Task: estimate the r2SCAN meta-GGA result for an O atom (bonded to 4 In at 2.09 to 2.49 Å) (the lower in coupling of 2 such) in amorphous In-Zn oxide (In:Zn = 5:1) (defect-free, quenched sample 3) (remark: such values missed their lab check; a learned potential made the glass; the sign means little, as η is near 1).
Answer: quadrupole coupling C_Q of ¹⁷O -1.51 MHz and field-gradient asymmetry η 0.98

Q: What does r2SCAN meta-GGA give for Bi on Al's site in rhombohedral LaAlO3 (R-3c)?
A: The distance from the Bi atom to its nearest neighbour, O (charge +2) is 2.03 Å, the displacement of the Bi atom from the lattice site (charge +2) is 0.00 Å, the distance from the Bi atom to its nearest neighbour, O (charge 0) is 2.18 Å and the displacement of the Bi atom from the lattice site (charge 0) is 0.02 Å.

Task: estimate the r2SCAN meta-GGA result for Si substituting for Ti at the Σ5 (310)[001] symmetric tilt grain boundary in rock-salt TiN (solute at the most compressed Ti site of the GB, 1 atom per 0.57 nm²) (remark: not checked against measurements).
Answer: segregation energy from a substitutional site in bulk TiN (negative if bound) -0.23 eV

Task: estimate the DD-PBE0 on HSE06 geometries result for tantalum incorporated on the hafnium sublattice neighboring sulfur incorporated on the oxygen sublattice in monoclinic HfO2 (charge 0, spin 1/2, on the O site with 3 Hf at a mean 2.08 Å, about C1 symmetry, nucleus: Hf with 7 O at 2.04 to 2.23 Å, 3.49 Å from the atom with the most spin) (remark: hardly checked against measurements for such a metal; the isotropic part lacks core polarization).
Answer: isotropic ¹⁷⁷Hf hyperfine coupling a 13.6 MHz and axial ¹⁷⁷Hf hyperfine coupling b (A∥ = a + 2b) -0.44 MHz